DFT results

GFN1-xTB (tight binding) run on CaF2-type CoSi2, +2% uniaxial strain along [111] finished: lowest optical phonon at the zone centre (negative if imaginary) = 297.1 cm⁻¹